Relaxed structures from a DFT study of interstitial O near the interface of amorphous HfO2 on amorphous InGa3Zn2O8

They can include metastable forms and reference structures, such as a clean host or a free molecule. Learned potentials proposed many of the starting structures, and made any amorphous part.

A periodic cell (Ga60Hf80In20O321Zn40, charge +1, net moment 1 μB), relaxed in HSE06:
521
Lattice="11 11 0 -11 11 0 0 0 25.96" pbc="T T T"
O -4.682 8.346 0.009
Ga 0.858 4.839 0.203
Ga 0.856 15.844 0.198
O 0.642 1.33 0.376
O 0.63 12.324 0.379
Ga -9.183 9.33 0.555
Ga 1.823 9.323 0.568
O 4.528 5.726 0.702
O -6.705 10.98 0.66
O 4.301 10.982 0.667
O 4.52 16.729 0.712
O 0.592 7.983 0.792
O 0.59 18.985 0.781
O -7.531 8.447 0.9
O 3.482 8.446 0.899
O -0.738 5.819 0.965
Zn -6.239 12.884 0.999
Zn 4.761 12.887 1.006
O -0.742 16.824 0.955
In -1.255 2.43 1.103
In -1.262 13.429 1.102
O -3.325 9.964 1.328
O 7.684 9.962 1.306
O 1.835 5.489 1.681
O -3.811 5.848 1.715
Zn -3.728 11.855 1.71
Zn 7.277 11.851 1.699
O 1.828 16.489 1.682
O -3.806 16.849 1.698
Zn -3.922 7.954 1.806
Zn 7.087 7.957 1.793
In 9.762 9.827 1.841
In -1.244 9.828 1.854
O -9.99 10.337 1.925
O 1.015 10.337 1.933
Ga -6.502 9.767 2.094
Ga 4.505 9.767 2.099
Ga -9.603 12.275 2.13
Ga 1.391 12.273 2.135
O -4.78 13.607 2.146
O 6.222 13.608 2.148
Zn -5.271 15.568 2.105
Zn 5.723 15.568 2.117
O -7.853 13.015 2.183
O 3.142 13.013 2.185
Ga 0.517 6.755 2.276
O -1.954 7.795 2.329
Ga 0.508 17.758 2.268
O -1.95 18.798 2.326
O 0.586 3.014 2.389
In 3.47 6.764 2.435
O 0.583 14.01 2.392
In 3.461 17.763 2.441
Ga -2.098 5.588 2.538
O -1.665 11.861 2.485
O 9.334 11.858 2.478
Ga -2.101 16.587 2.53
O -2.106 3.707 2.554
O -2.109 14.706 2.554
Zn 2.631 3.831 2.704
Zn 2.623 14.83 2.706
O -5.787 8.07 2.863
O 5.225 8.07 2.858
O -5.248 11.047 2.995
O 5.761 11.046 2.99
O 1.72 7.845 3.142
O 1.71 18.843 3.142
O 4.233 4.925 3.36
O 4.224 15.921 3.367
O -7.683 10.158 3.451
O 3.325 10.158 3.457
O -0.411 16.775 3.549
O -0.405 5.777 3.556
Zn -3.439 13.839 3.641
Zn 7.563 13.838 3.64
Ga -9.511 9.647 3.724
Ga 1.496 9.649 3.728
Zn -6.972 11.992 3.711
Zn 4.033 11.993 3.711
Ga 0.173 4.055 3.888
Ga 0.167 15.055 3.888
O -0.718 9.643 3.986
O -0.713 20.643 3.981
O -9.837 11.739 4.064
O 1.161 11.737 4.07
O -2.817 6.061 4.283
O -2.825 17.063 4.273
In -1.951 7.958 4.49
Ga -4.265 10.645 4.472
Ga 6.742 10.647 4.468
In -0.923 11.788 4.517
In 10.08 11.789 4.508
In -1.95 18.957 4.485
O 1.906 4.275 4.557
O 1.899 15.272 4.562
Ga -5.568 7.878 4.715
Ga 5.44 7.878 4.712
O -3.91 8.88 4.667
O 7.095 8.883 4.667
O 3.475 6.915 4.881
O -2.994 11.971 4.938
O 8.011 11.974 4.934
O 3.466 17.911 4.886
O -0.745 2.952 5.031
O -0.748 13.953 5.035
O -4.416 14.586 5.071
O 6.585 14.585 5.072
Ga 3.459 5.074 5.152
Ga 3.453 16.069 5.159
O -7.328 12.938 5.285
O 3.672 12.941 5.283
Ga -3.787 5.202 5.54
Ga -3.785 16.203 5.537
O 1.609 9.309 5.583
O 1.608 20.309 5.581
O -5.106 6.442 5.717
O 5.898 6.445 5.719
O -5.138 11.221 5.982
O 5.865 11.229 5.973
In -9.105 12.218 6.021
In 1.897 12.22 6.023
Ga 2.767 8.043 6.128
Ga 2.762 19.042 6.131
Zn -5.948 13.91 6.151
Zn 5.054 13.908 6.153
O -6.426 8.698 6.343
O 4.579 8.7 6.34
O -1.269 7.9 6.446
O -1.274 18.899 6.443
O -0.203 0.313 6.547
O -0.203 11.312 6.558
Zn 0.023 9.308 6.71
Zn 0.018 20.309 6.699
Ga -0.545 3.396 6.799
O 4.065 4.537 6.823
Ga -3.582 12.099 6.768
Ga 7.427 12.101 6.765
Ga -0.543 14.401 6.802
O 4.064 15.532 6.829
Ga -6.261 10.378 7.133
Ga 4.746 10.38 7.124
O 1.047 2.616 7.313
O -0.463 5.144 7.273
O -3.059 5.201 7.258
O 1.048 13.617 7.315
O -0.457 16.147 7.278
O -3.054 16.199 7.253
Zn -5.338 7.236 7.418
Zn 5.657 7.235 7.419
O -7.977 10.996 7.402
O 3.03 10.996 7.398
O -1.924 2.328 7.545
O -1.922 13.335 7.549
Ga -1.886 6.624 7.614
O -4.703 13.333 7.557
O 6.3 13.33 7.558
Ga -1.886 17.623 7.614
O 2.053 7.456 7.713
O 2.047 18.458 7.717
O -2.71 10.76 7.775
O 8.291 10.754 7.768
Zn 0.922 5.919 8.238
O -3.601 7.658 8.232
O 7.392 7.654 8.241
Ga 9.894 11.647 8.17
Ga -1.111 11.661 8.174
Zn 0.92 16.922 8.255
In -3.313 3.616 8.642
O -5.229 10.417 8.633
O 5.776 10.422 8.625
In -3.316 14.618 8.645
O 0.436 9.796 8.675
O 0.416 20.811 8.667
Ga 4.205 4.683 8.752
Ga 4.21 15.681 8.758
O -6.462 6.662 8.885
O 4.535 6.664 8.889
Ga -3.556 9.423 8.864
Ga 7.437 9.424 8.866
Ga -8.795 10.345 8.925
Ga 2.219 10.342 8.922
Zn 1.78 2.645 9.022
Zn 1.791 13.642 9.019
O -0.802 6.901 9.197
Zn -5.566 12.586 9.194
Zn 5.442 12.56 9.194
O -7.24 13.908 9.182
O 3.772 13.902 9.187
O -0.81 17.905 9.199
Ga 2.847 7.408 9.46
O -4.986 15.653 9.545
Ga 2.848 18.411 9.462
O 2.353 5.481 9.566
O -7.536 9.194 9.621
O 3.469 9.19 9.631
O 6.02 15.65 9.561
O 2.36 16.487 9.576
Ga -0.26 8.683 10.02
O -9.041 11.795 9.986
O 1.973 11.793 9.981
O -1.103 11.982 9.995
O 9.889 11.983 9.988
O -3.813 13.05 10.038
O 7.178 13.062 10.042
Ga -0.278 19.698 10.015
O -2.042 9.299 10.122
O 8.941 9.301 10.122
In -4.704 6.658 10.204
In 6.306 6.656 10.2
O -2.131 4.176 10.42
O -2.134 15.178 10.415
O -4.584 8.843 10.49
O 6.41 8.844 10.501
O 1.351 7.837 10.627
O 1.336 18.857 10.615
O 1.023 3.177 10.71
Ga -1.457 5.884 10.663
Ga -6.127 9.93 10.699
Ga 4.866 9.914 10.729
O 1.058 14.171 10.718
Ga -1.46 16.887 10.667
O 4.817 11.74 10.812
O -6.196 11.756 10.797
Ga -2.685 11.952 10.99
Ga 8.313 11.962 10.978
Zn 0.477 11.437 11.093
Zn -10.537 11.458 11.105
O -2.873 6.857 11.172
O -2.872 17.861 11.189
Ga 1.764 4.81 11.309
In -7.725 13.012 11.278
In 3.291 13.014 11.271
Ga 1.787 15.817 11.327
Zn -3.791 14.474 11.49
Zn 7.185 14.513 11.471
O 3.422 4.053 11.718
O -0.006 5.431 11.676
Ga -3.045 8.79 11.674
Ga 7.949 8.799 11.689
O 3.451 15.053 11.725
O -0.008 16.404 11.663
O 5.041 6.74 11.86
O -5.982 6.755 11.854
O 0.102 9.599 11.869
O 0.069 20.613 11.867
In -0.777 3.199 12.043
In -0.759 14.175 12.005
O 7.713 10.686 12.15
O -3.293 10.671 12.155
O -6.433 9.509 12.449
Ga 4.63 5.123 12.491
Ga 1.146 8.07 12.539
O 4.563 9.469 12.474
O -2.692 13.115 12.474
O 8.276 13.137 12.47
Ga 4.634 16.143 12.514
Ga 1.12 19.084 12.52
O -0.153 1.278 12.727
O -0.121 12.262 12.722
O -4.863 15.14 12.831
O 2.12 6.396 12.894
O 6.161 15.188 12.852
O 2.108 17.388 12.854
O -8.357 12.003 12.962
O 2.675 11.98 12.953
Zn -5.328 8.116 13.201
Zn 5.674 8.077 13.224
O 1.12 3.705 13.328
O 1.157 14.702 13.324
O -3.413 8.25 13.378
O 7.59 8.253 13.403
Zn -0.671 10.433 13.441
Zn 10.303 10.456 13.445
O -0.423 18.444 13.45
O -0.405 7.461 13.479
O -1.446 4.388 13.705
Zn -7.575 10.328 13.663
Zn 3.443 10.317 13.685
O -1.398 15.336 13.69
Hf 0.265 16.557 13.842
Hf 0.257 5.555 13.86
Hf -3.692 11.736 14.011
Hf 7.314 11.841 13.966
O 2.116 8.682 14.142
Hf 1.337 12.902 14.125
O 2.089 19.703 14.089
Hf 1.309 1.908 14.164
O 4.337 5.266 14.35
O -5.429 12.922 14.384
O 5.546 12.961 14.375
O 4.327 16.29 14.383
Zn -2.109 7.443 14.545
Zn -2.123 18.381 14.554
O -2.135 10.603 14.692
O 8.823 10.67 14.683
Hf 3.181 17.987 14.719
Hf 3.196 6.936 14.767
Hf -5.234 14.912 14.869
Hf 5.761 14.955 14.884
O -6.082 8.004 14.987
O 4.952 7.996 15.054
O 0.519 10.941 15.11
O -10.512 10.979 15.114
O -4.901 10.642 15.32
O 6.104 10.689 15.27
O -2.808 13.04 15.337
O 8.133 13.117 15.341
O 1.689 16.711 15.348
O -0.314 2.4 15.368
O 1.696 5.688 15.37
O -0.243 13.351 15.388
O -3.638 15.845 15.543
O -3.733 4.963 15.623
O -0.864 5.866 15.643
O -7.715 10.678 15.584
O 3.317 10.669 15.605
O -8.378 13.382 15.624
O 2.68 13.366 15.582
O -0.884 16.861 15.622
Hf -1.758 3.944 15.715
Hf -1.695 14.875 15.666
Hf -1.249 11.794 16.086
Hf 9.716 11.839 16.087
Hf -6.354 12.133 16.086
Hf 4.595 12.2 16.068
O -3.075 7.746 16.249
Hf 1.585 9.537 16.161
Hf -9.422 9.574 16.177
O -3.165 18.716 16.256
Hf 6.205 9.053 16.379
Hf -4.834 8.88 16.476
O -5.938 14.237 16.609
O 5.057 14.291 16.632
O 2.675 18.73 16.611
O 2.666 7.716 16.652
O -0.001 8.11 16.695
O -0.028 19.108 16.669
O 5.069 6.035 16.811
Hf 0.717 17.219 17.046
O 0.13 4.041 17.086
Hf 0.698 6.2 17.054
O 0.148 15.05 17.05
Hf 1.959 14.085 17.305
Hf 1.954 3.076 17.365
O -5.53 7.169 17.506
O -0.78 10.384 17.509
O 10.226 10.405 17.486
Hf -3.76 16.662 17.522
O -2.362 4.39 17.599
Hf -3.924 5.79 17.607
O 5.329 7.044 17.603
O 5.885 12.042 17.623
O -5.056 12.072 17.638
O -2.301 15.334 17.57
Hf -1.787 19.532 17.741
Hf -1.794 8.518 17.763
O -3.425 9.747 17.848
O 7.606 9.814 17.774
O -1.564 1.836 17.88
O 2.261 10.038 17.949
O -8.814 10.089 17.94
O -1.544 12.819 17.877
O -7.513 12.843 18.023
O 3.475 12.855 18.005
O 2.301 15.935 18.043
O 2.271 4.958 18.079
O 5.098 9.461 18.057
O -5.98 9.61 18.066
Hf -7.293 8.043 18.449
Hf 3.512 8.203 18.538
O 0.992 12.791 18.531
O 0.977 1.759 18.553
O -2.703 6.909 18.729
Hf -5.642 13.792 18.703
Hf 5.337 13.79 18.716
O -2.665 17.895 18.68
O -4.802 15.625 18.783
Hf -0.92 3.637 18.861
O -0.223 5.787 18.902
Hf -0.851 14.608 18.865
O 6.122 15.646 18.853
O -0.188 16.752 18.886
O 1.684 18.538 19.023
O 1.594 7.601 19.104
Hf -0.923 11.433 19.246
Hf 10.135 11.446 19.227
Hf -4.564 10.897 19.262
Hf 6.462 10.913 19.262
Hf -8.289 11.461 19.378
Hf 2.682 11.507 19.382
O -0.825 19.469 19.53
O -0.877 8.491 19.588
O 3.86 17.449 19.745
O 3.815 6.539 19.761
O 6.957 13.042 19.776
O -4.037 13.059 19.792
Hf 1.783 16.66 19.935
Hf 1.736 5.692 19.956
O 4.66 11.903 20.029
O -7.733 9.418 20.134
O -2.608 10.783 20.149
O 8.421 10.767 20.109
O -6.328 11.908 20.051
O -2.163 4.509 20.194
O 3.247 9.5 20.179
O -10.191 10.816 20.228
O 0.776 10.836 20.212
O -2.133 15.498 20.155
O 0.749 3.911 20.282
O 0.777 14.89 20.292
O -6.585 14.503 20.409
O 4.39 14.464 20.429
Hf -1.508 17.463 20.42
O -1.129 2.093 20.465
Hf -1.539 6.472 20.45
O -1.115 13.093 20.465
Hf 0.987 19.79 20.544
Hf 0.897 8.826 20.636
O -4.823 9.734 21.002
O 6.189 9.745 20.983
O -8.594 12.706 21.104
O 2.398 12.682 21.127
Hf 4.63 5.359 21.293
O 0.372 6.805 21.326
O -2.907 7.682 21.344
Hf -3.348 14.248 21.255
Hf 7.651 14.222 21.266
Hf 4.661 16.332 21.288
O 0.412 17.798 21.275
O -2.89 18.673 21.303
Hf 0.574 2.314 21.529
Hf 0.568 13.301 21.551
O -4.372 4.913 21.813
O 2.593 5.561 21.791
Hf -2.866 9.617 21.846
Hf 8.17 9.611 21.817
O -4.383 15.936 21.774
O 2.618 16.554 21.784
Hf -6.617 9.053 21.893
Hf 4.395 9.065 21.906
O -0.694 9.494 21.989
Hf -6.731 13.012 21.962
Hf 4.264 13.007 21.985
O -0.681 20.471 21.951
O -5.701 7.18 22.063
O 5.303 7.193 22.063
O 2.292 8.427 22.192
O 2.294 19.421 22.177
O -1.899 5.644 22.429
O -1.886 16.629 22.394
O -6.784 10.976 22.53
O 4.238 10.979 22.546
O 6.257 13.147 22.505
O -4.744 13.166 22.506
Hf -3.756 6.65 22.926
O -2.302 13.822 22.942
O -6.768 14.98 22.906
O 4.237 14.963 22.921
Hf -3.744 17.651 22.895
O -2.306 2.813 22.951
O 0.458 3.479 23.128
Hf 1.613 6.771 23.128
O 0.464 14.479 23.136
Hf 1.62 17.762 23.107
O 0.46 0.934 23.22
O 0.452 11.931 23.24
O -3.745 8.667 23.52
O 7.277 8.66 23.491
O -2.307 10.743 23.536
O 8.709 10.736 23.508
Hf -0.314 10.163 23.814
Hf -0.298 21.151 23.765
Hf -1.364 4.388 23.896
Hf -1.367 15.396 23.895
O 0.3 8.199 23.994
O -6.702 8.937 24.028
O 4.308 8.938 24.031
O -7.831 12.721 24.042
O 3.164 12.711 24.049
O 0.311 19.188 23.975
O -5.191 5.934 24.448
O 5.818 5.931 24.43
O 3.126 6.359 24.399
Hf -3.884 13.186 24.408
Hf 7.112 13.19 24.416
O 3.12 17.357 24.399
O 0.304 5.787 24.535
O 0.31 16.783 24.524
Hf -7.08 10.876 24.566
Hf 3.923 10.872 24.581
Hf 1.269 2.19 24.663
O -2.485 6.494 24.696
O -4.918 11.295 24.682
O 6.092 11.292 24.688
Hf 1.268 13.194 24.676
O -2.465 17.466 24.663
Hf 4.143 4.463 24.812
Hf 4.142 15.47 24.821
O -9.08 10.27 24.956
O 1.924 10.266 24.97
O -2.985 3.912 25.069
Hf 7.513 9.936 25.144
O -2.981 14.903 25.071
Hf -3.503 9.943 25.169
Hf -6.346 7.449 25.344
Hf 4.669 7.439 25.339
Hf -0.823 7.347 25.432
O -5.581 13.985 25.401
O 5.416 13.985 25.407
Hf -0.815 18.349 25.412
O -0.331 3.49 25.536
O 2.323 3.83 25.476
O -0.334 14.491 25.537
O 2.324 14.828 25.484
O -1.381 20.397 25.536
O -1.388 9.401 25.564
Zn -3.795 5.481 25.813
Zn -3.789 16.482 25.796
O 6.342 8.333 25.945
O -2.783 12.276 25.897
O 8.226 12.285 25.891
